zinc-blende BP (F-43m), interstitial Al, charge +2, 1 unpaired electron by hybrid DFT (HSE06) (remark: from a small supercell, whose images affect the defect strongly; the force constants are rough) -> longitudinal force constant Φ_L(Al–B) for the 4 B atoms nearest to Al 8.9 eV/Å², longitudinal force constant Φ_L(Al–P) for the 6 P atoms nearest to Al 6.7 eV/Å²